Calculations on PdCu5Zn6 (space group P-3m1) with phonons alone in r2SCAN, at 300 K yield a mean free path of electrons at 300 K in r2SCAN of 13.4 nm.

Calculations on Rh3Sn2Bi (space group P-62m) with phonons alone in r2SCAN, at 300 K yield a mean free path of electrons at 300 K in r2SCAN of 12.8 nm.

With phonons alone in r2SCAN, at 300 K, we obtain for SrCu9Au4 (space group I4/mcm) a mean free path of electrons at 300 K in r2SCAN of 15.4 nm.

With phonons alone in r2SCAN, at 300 K, we obtain for SrPd2Ge (space group R-3m) a mean free path of electrons at 300 K in r2SCAN of 7.7 nm.

Calculations on SrCu9Al4 (space group I4/mcm) with phonons alone in r2SCAN, at 300 K yield a mean free path of electrons at 300 K in r2SCAN of 7.1 nm.

Calculations on Sc6Ti2N7 (space group Fm-3m) with phonons alone in r2SCAN, at 300 K yield a mean free path of electrons at 300 K in r2SCAN of 6.8 nm.

With phonons alone in r2SCAN, at 300 K, we obtain for Ni3In2Ga (space group P6/mmm) a mean free path of electrons at 300 K in r2SCAN of 20.2 nm.

Calculations on La5InS4 (space group I4/m) with phonons alone in r2SCAN, at 300 K yield a mean free path of electrons at 300 K in r2SCAN of 7.0 nm.

With phonons alone in r2SCAN, at 300 K, we obtain for TbNiAl2 (space group Cmcm) a mean free path of electrons at 300 K in r2SCAN of 8.5 nm.

Calculations on Li2PtAs (space group F-43m) with phonons alone in r2SCAN, at 300 K yield a mean free path of electrons at 300 K in r2SCAN of 2.4 nm.

With phonons alone in r2SCAN, at 300 K, we obtain for Sc3HfAs4 (space group Pm-3m) a mean free path of electrons at 300 K in r2SCAN of 12.6 nm.

With phonons alone in r2SCAN, at 300 K, we obtain for YGa2 (space group P6/mmm) a mean free path of electrons at 300 K in r2SCAN of 6.1 nm.